Simulation summary

According to r²SCAN, a Zn atom (bonded to 4 O; 3.42 Å from the defect) at an O vacancy (charge 0; the missing O was bonded to 1 In, 1 Ga and 2 Zn; nearest metals Zn at 1.5 Å, Ga at 2.0 Å, Zn at 2.3 Å, In at 2.9 Å and Ga at 3.3 Å) in amorphous InGaZnO4 (remark: such values missed their lab check; a learned potential made the glass; the sign means little, as η is near 1) has a quadrupole coupling C_Q of ⁶⁷Zn of 17.3 MHz and a field-gradient asymmetry η of 0.94.